Computed values

Within LAK on r²SCAN+rVV10 geometries, 2H-WSe2 (P63/mmc) with V on 4.17% of the W sites (6.7×10²⁰ cm⁻³) (bulk layered crystal, periodic array of neutral dopants, at the undoped r2SCAN+rVV10 lattice, no spin-orbit coupling) (remark: not checked against measurements; the sampled k-points may miss some valleys) is found to have an E_VBM − EF of 0.262 eV and a conduction band edge energy measured from the Fermi level of 1.405 eV. Within DFT (r2SCAN), AlSb (F-43m) with Zn replacing 3.12% of the Al atoms (5.4×10²⁰ cm⁻³) (ordered doping with neutral centers, lattice parameters constrained to undoped r2SCAN+rVV10 values, excluding spin-orbit coupling) (remark: not checked against measurements) is found to have a hole Fermi energy (Ev − EF) with the acceptors replaced by host atoms and their holes compensated by jellium of 0.174 eV. AlP (F-43m) with Zn on 6.25% of the Al sites (1.5×10²¹ cm⁻³) (periodic array of neutral dopants, at the undoped r2SCAN lattice, no spin-orbit coupling) was studied in DFT (r2SCAN) (remark: not checked against measurements), where its E_VBM − EF (pristine host, rigid bands, equal hole concentration) equals 0.207 eV and its electronic density of states at EF from the undoped band structure, held rigid with the same number of valence band holes equals 1.1e+22 per eV per cm³. Within TASK on r²SCAN+rVV10 geometries, 2H-WS2 (P63/mmc) with N on 1% of the S sites (3.7×10²⁰ cm⁻³) (bulk layered crystal, periodic array of neutral dopants, at the undoped r2SCAN+rVV10 lattice, no spin-orbit coupling) (remark: not checked against measurements) is found to have a hole Fermi energy (Ev − EF) with the acceptors replaced by host atoms and their holes compensated by jellium of 0.279 eV. 2H-MoSe2 (P63/mmc) with Sb on 2.08% of the Se sites (6.7×10²⁰ cm⁻³) (bulk layered crystal, periodic array of neutral dopants, at the undoped r2SCAN+rVV10 lattice, no spin-orbit coupling) was studied in HSE06 on r²SCAN+rVV10 geometries (remark: not checked against measurements; the sampled k-points may miss some valleys), where its E_VBM − EF equals 0.267 eV and its conduction band edge energy measured from the Fermi level equals 1.566 eV. heavily beryllium-doped BAs (F-43m, 2.3×10²¹ dopant atoms/cm³ on 6.25% of the boron sites) (periodic dopants in the neutral charge state, lattice vectors of the r2SCAN-relaxed undoped host, spin-orbit effects omitted) was studied in DFT (r2SCAN) (remark: not checked against measurements), where its E_VBM − EF (pristine host, rigid bands, equal hole concentration) equals 0.596 eV and its electronic density of states at EF from the undoped band structure, held rigid with the same number of valence band holes equals 6.4e+21 per eV per cm³. AlAs (F-43m) with Zn replacing 3.12% of the Al atoms (6.8×10²⁰ cm⁻³) (periodic dopants in the neutral charge state, lattice vectors of the r2SCAN-relaxed undoped host, spin-orbit effects omitted) was studied in LAK on r²SCAN geometries (remark: not checked against measurements), where its E_VBM − EF equals 0.131 eV and its conduction band edge energy measured from the Fermi level equals 2.239 eV. InAlP2 (P-4m2) with Cd on 12.5% of the Al sites (1.4×10²¹ cm⁻³) (ordered alloy, periodic array of neutral dopants, at the undoped r2SCAN lattice, no spin-orbit coupling) was studied in LAK on r²SCAN geometries (remark: not checked against measurements; the band is ill-defined at some k-points), where its E_VBM − EF equals 0.199 eV and its conduction band edge energy measured from the Fermi level equals 2.500 eV. Within LAK on r²SCAN geometries, AlSb (F-43m) with Be on 6.25% of the Al sites (1.1×10²¹ cm⁻³) (periodic array of neutral dopants, at the undoped r2SCAN+rVV10 lattice, no spin-orbit coupling) (remark: not checked against measurements) is found to have an E_VBM − EF (pristine host, rigid bands, equal hole concentration) of 0.281 eV and an electronic density of states at EF from the undoped band structure, held rigid with the same number of valence band holes of 6.1e+21 per eV per cm³. Within LAK on r²SCAN geometries, GaAs (F-43m) with Hg replacing 3.12% of the Ga atoms (6.9×10²⁰ cm⁻³) (periodic dopants in the neutral charge state, lattice vectors of the r2SCAN-relaxed undoped host, spin-orbit effects omitted) (remark: not checked against measurements) is found to have an E_VBM − EF of 0.194 eV and a conduction band edge energy measured from the Fermi level of 1.471 eV. Within TASK on r²SCAN geometries, GaAlAs2 (P-4m2) with Be on 12.5% of the Ga sites (1.4×10²¹ cm⁻³) (ordered alloy, periodic array of neutral dopants, at the undoped r2SCAN lattice, no spin-orbit coupling) (remark: not checked against measurements) is found to have a hole Fermi energy (Ev − EF) with the acceptors replaced by host atoms and their holes compensated by jellium of 0.294 eV. Within HSE06 on r²SCAN geometries, BP (F-43m) with Si replacing 1.56% of the P atoms (6.7×10²⁰ cm⁻³) (periodic dopants in the neutral charge state, lattice vectors of the r2SCAN-relaxed undoped host, spin-orbit effects omitted) (remark: not checked against measurements) is found to have an E_VBM − EF (pristine host, rigid bands, equal hole concentration) of 0.228 eV and an electronic density of states at EF from the undoped band structure, held rigid with the same number of valence band holes of 4.5e+21 per eV per cm³. AlAs (F-43m) with Mg on 6.25% of the Al sites (1.4×10²¹ cm⁻³) (periodic array of neutral dopants, at the undoped r2SCAN lattice, no spin-orbit coupling) was studied in TASK on r²SCAN geometries (remark: not checked against measurements), where its E_VBM − EF (pristine host, rigid bands, equal hole concentration) equals 0.232 eV and its electronic density of states at EF from the undoped band structure, held rigid with the same number of valence band holes equals 8.8e+21 per eV per cm³. heavily sodium-doped ZnSe (F-43m, 1.4×10²¹ dopant atoms/cm³ on 6.25% of the zinc sites) (periodic dopants in the neutral charge state, lattice vectors of the r2SCAN-relaxed undoped host, spin-orbit effects omitted) was studied in LAK on r²SCAN geometries (remark: not checked against measurements), where its E_VBM − EF (pristine host, rigid bands, equal hole concentration) equals 0.220 eV and its electronic density of states at EF from the undoped band structure, held rigid with the same number of valence band holes equals 9.7e+21 per eV per cm³. heavily silicon-doped BAs (F-43m, 2.3×10²¹ dopant atoms/cm³ on 6.25% of the arsenic sites) (periodic dopants in the neutral charge state, lattice vectors of the r2SCAN-relaxed undoped host, spin-orbit effects omitted) was studied in LAK on r²SCAN geometries (remark: not checked against measurements; the Fermi level is uncertain), where its E_VBM − EF equals 0.551 eV and its conduction band edge energy measured from the Fermi level equals 2.189 eV. γ-InSe (R3m) with Cd on 6.25% of the In sites (1.1×10²¹ cm⁻³) (bulk layered crystal, periodic array of neutral dopants, site beside 3 Se and 1 In (in its layer's lower half, along z), at the undoped r2SCAN+rVV10 lattice, site symmetry 3m, no spin-orbit coupling) was studied in HSE06 on r²SCAN+rVV10 geometries (remark: not checked against measurements; another form is close in energy, and other methods may prefer it), where its E_VBM − EF (pristine host, rigid bands, equal hole concentration) equals 0.481 eV and its electronic density of states at EF from the undoped band structure, held rigid with the same number of valence band holes equals 3.9e+21 per eV per cm³. ZnTe (F-43m) with Cu on 3.12% of the Zn sites (5.6×10²⁰ cm⁻³) (periodic array of neutral dopants, at the undoped r2SCAN+rVV10 lattice, no spin-orbit coupling) was studied in LAK on r²SCAN geometries (remark: not checked against measurements), where its E_VBM − EF (pristine host, rigid bands, equal hole concentration) equals 0.161 eV and its electronic density of states at EF from the undoped band structure, held rigid with the same number of valence band holes equals 5.2e+21 per eV per cm³. heavily carbon-doped BAs (F-43m, 2.3×10²¹ dopant atoms/cm³ on 6.25% of the arsenic sites) (periodic dopants in the neutral charge state, lattice vectors of the r2SCAN-relaxed undoped host, spin-orbit effects omitted) was studied in LAK on r²SCAN geometries (remark: not checked against measurements), where its hole Fermi energy (Ev − EF) with the acceptors replaced by host atoms and their holes compensated by jellium equals 0.587 eV. Within DFT (r2SCAN), CdTe (F-43m) with P replacing 6.25% of the Te atoms (9.0×10²⁰ cm⁻³) (ordered doping with neutral centers, lattice parameters constrained to undoped r2SCAN+rVV10 values, excluding spin-orbit coupling) (remark: not checked against measurements) is found to have a hole Fermi energy (Ev − EF) with the acceptors replaced by host atoms and their holes compensated by jellium of 0.196 eV. Within DFT (r2SCAN), GaAlAs2 (P-4m2) with Cd on 3.12% of the Al sites (3.4×10²⁰ cm⁻³) (ordered alloy, periodic array of neutral dopants, at the undoped r2SCAN lattice, no spin-orbit coupling) (remark: not checked against measurements) is found to have an E_VBM − EF (pristine host, rigid bands, equal hole concentration) of 0.122 eV and an electronic density of states at EF from the undoped band structure, held rigid with the same number of valence band holes of 4.7e+21 per eV per cm³. Within LAK on r²SCAN geometries, AlAs (F-43m) with Si on 6.25% of the As sites (1.4×10²¹ cm⁻³) (periodic array of neutral dopants, at the undoped r2SCAN lattice, no spin-orbit coupling) (remark: not checked against measurements) is found to have an E_VBM − EF of 0.182 eV and a conduction band edge energy measured from the Fermi level of 2.169 eV. Within LAK on r²SCAN geometries, GaAs (F-43m) with Ca on 6.25% of the Ga sites (1.4×10²¹ cm⁻³) (periodic array of neutral dopants, at the undoped r2SCAN lattice, no spin-orbit coupling) (remark: not checked against measurements) is found to have a hole Fermi energy (Ev − EF) with the acceptors replaced by host atoms and their holes compensated by jellium of 0.340 eV. InP (F-43m) with Ca replacing 3.12% of the In atoms (6.1×10²⁰ cm⁻³) (ordered doping with neutral centers, lattice parameters constrained to undoped r2SCAN+rVV10 values, excluding spin-orbit coupling) was studied in DFT (r2SCAN) (remark: not checked against measurements), where its hole Fermi energy (Ev − EF) with the acceptors replaced by host atoms and their holes compensated by jellium equals 0.175 eV. Within TASK on r²SCAN geometries, Si3Ge in the P-4m2 structure with 1.04% substitution of Si by Tl (3.8×10²⁰ cm⁻³) (ordered alloy, periodic neutral dopants, 2Si+2Ge neighbor site, undoped r2SCAN lattice parameters, site sym. mm2, w/o SOC) (remark: not checked against measurements; another form is close in energy, and other methods may prefer it) is found to have a hole Fermi energy (Ev − EF) with the acceptors replaced by host atoms and their holes compensated by jellium of 0.209 eV.